Computed values

Crystal & Symmetry & System & Functional & Remark & Result \\
\hline
2H-stacked MoS$_2$ (P63/mmc) in which niobium substitutes for 2% of the molybdenum atoms (impurity density 3.7×10²⁰ cm⁻³) & - & ordered uncharged dopants in a bulk layered crystal, r2SCAN+rVV10-optimized lattice of the undoped material, spin-orbit effects ignored & TASK on r2SCAN+rVV10 geometries & not checked against measurements & shift of the valence band edge on doping (aligned at the host's cores) 0.046 eV; spectral weight kept by the valence band edge 97 %; share of the valence band edge on Nb 1.8 %; shift of the conduction band edge on doping (aligned at the host's cores) 0.015 eV; spectral weight kept by the conduction band edge 98 %; share of the conduction band edge on Nb 0.2 % \\
pristine Ru(0001) & - & band of the in-plane vibration of H bonded to three Ru (the lower in wavenumber of 2 such; one mode per cell) at the reacting site before the step Et* + H* → C2H6 (earlier: C2H6 dissociates at a bond to H), in-plane cell area of 1.0 nm² & r2SCAN+rVV10 & such values missed their lab check in r2SCAN+rVV10 & harmonic wavenumber 799 cm-1; harmonic wavenumber with D in place of H 566 cm-1 \\
unsupported (001) nanosheet comprising 6 cationic layers of orthorhombic Pca21-Hf$_{0.5}$Zr$_{0.5}$O$_2$ & - & polar axis c, Hf and Zr in alternate planes, with 1 × (O replaced by N on the positive face and H⁺ added on the negative face) per 26 Å² cell & HSE06 on r2SCAN+rVV10 geometries & not checked against measurements; sensitive to the arrangement of H & vacuum level at the polarization's positive face minus that at its negative face 1.65 eV \\
Au_ad on free-standing ML 2H-MoSe$_2$ & - & - & r2SCAN+rVV10 + spin-orbit coupling & such values missed their lab check & transition level above valence band (+1/0) 0.07 eV; transition level below conduction band (+1/0) 1.39 eV; transition level relative to the vacuum level (+1/0) -5.41 eV; transition level above valence band (0/-1) 1.27 eV; transition level below conduction band (0/-1) 0.19 eV; transition level relative to the vacuum level (0/-1) -4.21 eV \\
aqueous Si-N scission of Si(NH$_2$)$_3$-NH$_2$ (SiN cluster model) by 2 HF & - & 1 M pre-complexed etchant, +3 explicit H2O, associative route & PBE0-D3(BJ)/SMD//B3LYP-D4 & this method missed its lab check & Gibbs energy of the reactant complex relative to the separated reactants (25 °C) -21.9 kJ/mol; Gibbs energy of the first transition state relative to the separated reactants (Si-F forms, 25 °C) -0.2 kJ/mol; Gibbs energy of the first intermediate relative to the separated reactants (adduct, 25 °C) -51.1 kJ/mol; Gibbs energy of the second transition state relative to the separated reactants (2 H transfers, 25 °C) -50.7 kJ/mol; Gibbs energy of the second intermediate relative to the separated reactants (adduct, 25 °C) -87.9 kJ/mol; Gibbs energy of the third transition state relative to the separated reactants (Si-N breaks, 25 °C) -45.7 kJ/mol \\
wurtzite ZnO alloyed with Na and In at 8.33% and 8.33% of the cation sites, respectively & - & cell and ions relaxed to zero stress, single Zn$_{40}$Na$_4$In$_4$O$_{48}$ SQS cell & r2SCAN+rVV10 & not checked against measurements & electromechanical coupling kt² 11.6 % \\
the product complex of the gas-phase ligand exchange NbCl5 + Al(CH3)3 → Nb(CH3)Cl4 + Al(CH3)2Cl & - & singlet & ωB97X-D3(BJ) & - & Nb-Cl distance (bond that the reaction breaks) 2.60 Å; Nb-Cl Mayer bond order (bond that the reaction breaks) 0.59; Al-C distance (bond that the reaction breaks) 3.66 Å; Al-C Mayer bond order (bond that the reaction breaks) 0.00; Nb-C distance (bond that the reaction forms) 2.15 Å; Nb-C Mayer bond order (bond that the reaction forms) 1.13 \\
magnesium aluminate spinel & Fd-3m & substitutional B impurity at the Al site & DD-RSH-CAM & - & emission width at 300 K (electron capture at charge +1) 0.87 eV \\
dissociation of adsorbed CH$_2$NH$_2$ into adsorbed CHNH$_2$ and H on Cu(111) & - & - & rev-vdW-DF2 & this method missed its lab check & activation barrier from the adsorbed reactant 1.05 eV \\
amorphous In-Ga-Zn oxide (In:Ga:Zn = 5:1:6) & - & Zn atom (bonded to 5 O; to 4 O without the defect; 2.76 Å from the defect) at interstitial H (charge -1; as a hydroxyl; nearest metals Zn at 2.3 Å, Zn at 2.4 Å, Zn at 2.8 Å, Zn at 2.8 Å and In at 2.8 Å) & r2SCAN meta-GGA & not checked against measurements; a learned potential made the glass; it may ionize in a larger cell; metals trap two of the electrons, and in HSE06 such forms are almost never as stable as charge +1; includes a lasting rearrangement of the glass; without the cell's charged background, about 0.2 eV higher per unit of positive charge; with the core hole its sign may differ & initial-state Zn 1s binding-energy shift (relative to its element's mean in the defect-free film) 0.09 eV; initial-state Zn 1s binding-energy shift (relative to the same atom without the defect) -0.20 eV \\
zinc-blende aluminum arsenide & F-43m & Ni interstitial defect, neutral charge state & r2SCAN meta-GGA & - & on-site force constant of Ni (softest direction) 1.6 eV/Å²; on-site force constant of Ni (intermediate direction) 5.7 eV/Å²; on-site force constant of Ni (stiffest direction) 5.7 eV/Å² \\
a-Ga-Zn-O (cation ratio Ga:Zn = 5:1) & - & Zn atom (neighbours O at 1.86, 1.89 and 1.91 Å; nearest metal Zn at 2.89 Å; 1.98 Å from the defect) at an O vacancy (charge +1; the missing O was bonded to 2 Ga and 2 Zn; nearest metals Ga at 1.8 Å, Zn at 2.0 Å, Zn at 2.2 Å, Ga at 2.3 Å and Ga at 3.2 Å) & r2SCAN meta-GGA & not checked against measurements; a learned potential made the glass; the isotropic part lacks core polarization; this form is never the stable one in HSE06 & isotropic ⁶⁷Zn hyperfine coupling 16.3 MHz; principal ⁶⁷Zn hyperfine value (smallest in size) 9.8 MHz; principal ⁶⁷Zn hyperfine value (middle in size) 13.0 MHz; principal ⁶⁷Zn hyperfine value (largest in size) 26.2 MHz \\
reaction 6 Al(CH3CH(CH2)CH3)3(g) + 1/2 [ScBr3]2(g) → Al3Sc(s) + 3 Al(CH3CH(CH2)CH3)2Br(g) + 12 CH3C(CH2)CH3(g) + 6 H2(g) & - & - & ωB97M-V with measured sublimation enthalpies and rev-vdW-DF2's formation energy of the solid & this method missed its lab check & reaction enthalpy at 298 K 7.85 eV \\
Pca2₁ HfO$_2$ with 3.12% Sr on cation sites, compensated by vacancies on 1.56% of O sites & - & (111) film, 0% biaxial strain, one Hf$_{31}$SrO$_{63}$ SQS & r2SCAN+rVV10 & - & volume per cation site 33.36 Å³; mean polar displacement of the anions from their fluorite sites 0.281 Å; mean in-plane stress (positive if tensile) 0.0 GPa \\
monoclinic HfO2 & P21/c & interstitial Mo, net spin 1 μB at charge +3 and 2 μB at charge +2, in a metastable form at charge +2 & HISS & a lower electronic state was found; the host also self-traps holes; from an extrapolated curve; such barriers missed their lab check, and real ones can be far lower & classical capture barrier from the configuration-coordinate curves (hole capture at charge +2) 2.24 eV \\
short-circuited WN(0001)/Al$_{0.67}$Sc$_{0.33}$N(0001)/WN(0001) capacitor with a wurtzite film and N-terminated electrodes & - & monodomain layer 8 cation planes thick, lower-fraction cation ordered into zigzag chains, abrupt junctions, WN (NiAs prototype) strained to be commensurate with the layer & PBEsol on r2SCAN+rVV10 geometries & the same calculation in r2SCAN+rVV10 missed its lab check; an electrode reconstructed; a band edge is near the Fermi level in r2SCAN+rVV10, so carriers may spill into the film; includes any change in the interface's bonding & change in the electron barrier on polarization switching (pointing away from the electrode minus toward it) -0.36 eV \\
Sn(NMe2)4 adsorbed on amorphous Si3N4 with 4.3 NH2 and 4.3 NH per nm² & - & 0.86 intact molecules per nm² & HSE06-D3//r2SCAN+rVV10 & not checked against measurements; partly dissociated, with a bond stretched by over 18%; one small patch, and a learned potential made the glass; the surface is metastable, as it has a lower form; a bond of the surface opens & adsorption energy (negative if bound) -1.62 eV \\
wurtzite GaN with B on 16.7% of the cation sites & - & (0001) film at -3% biaxial strain, one quasi-random Ga40B8N48 cell & DFT (PBEsol) & not checked against measurements & static permittivity perpendicular to c (at fixed strain) 9.47; static permittivity along c (at fixed strain) 11.84 \\
antipolar orthorhombic (Pbca) HfO2 with In on 6.25% of the cation sites and compensating vacancies on 1.56% of the O sites & - & stress-free, one quasi-random Hf30In2O63 cell & r2SCAN+rVV10 & - & effective coordination number of In 6.4; mean bond length of In 2.182 Å; effective coordination number of Hf 6.7; mean bond length of Hf 2.129 Å; effective coordination number of O 3.4; mean bond length of O 2.131 Å \\
the gas-phase dissociative electron attachment e⁻ + InH(OH)2 → In(OH)2⁻ + H & - & - & PBE0-D3(BJ)//ωB97X-D3(BJ) & not checked against measurements & thermochemical threshold energy at 0 K 0.47 eV \\
gas-phase dissociative electron attachment e⁻ + Mo(NtBu)(NMe2) → Mo(NtBu)⁻ + NMe2 & - & - & ωB97M-V//ωB97X-D3(BJ) & not checked against measurements & thermochemical threshold energy at 0 K 2.65 eV \\
the gas-phase ion-pair formation e⁻ + CFBr2 → CFBr⁺ + Br⁻ + e⁻ & - & - & ωB97M-V//ωB97X-D3(BJ) & not checked against measurements & thermochemical threshold energy at 0 K 8.41 eV \\
the gas-phase abstraction HfCl4 + SiCl3 → HfCl3 + SiCl4 & - & - & ωB97M-V//ωB97X-D3(BJ) & this method missed its lab check on activation energies; the saddle lies below the separated products; strong spin-orbit coupling is left out & activation enthalpy at 298 K (from separated reactants, doublet path) 30.4 kJ/mol \\
elementary step CH$_3$Cl* + * → CH$_3$* + Cl* on NiSi$_2$(111) with Si termination & - & - & rev-vdW-DF2 & - & C-Cl distance in the transition state (breaking bond) 2.32 Å; magnitude of the transition state's imaginary frequency (rigid slab) 360 cm-1; net Bader charge on the adsorbate in the transition state -0.35 e; zero-point correction to the forward barrier -0.07 eV \\